Computed values

| crystal | symmetry | system | functional | remark | result |
|---|---|---|---|---|---|
| diamond-cubic Ge | Fd-3m | N_Ge | HSE06 | - | distance from the N atom to its nearest neighbour, Ge (charge 0) 2.12 Å; displacement of the N atom from the lattice site (charge 0) 0.00 Å; distance from the N atom to its nearest neighbour, Ge (charge -1) 2.10 Å; displacement of the N atom from the lattice site (charge -1) 0.02 Å |
| one adsorbed Ir atom at a B-type step (triangular, {111}-like step face) on Ir(111) | - | - | transition-state theory on r²SCAN+rVV10 | this method missed its lab check on barriers; the prefactor is assumed, and may be tenfold off | rate per path of descending the step by exchange (25 °C) 1100 s⁻¹; rate per path of descending the step by exchange (100 °C) 82000 s⁻¹; rate per path of descending the step by exchange (250 °C) 1.1e+07 s⁻¹; rate per path of descending the step by exchange (400 °C) 1.7e+08 s⁻¹ |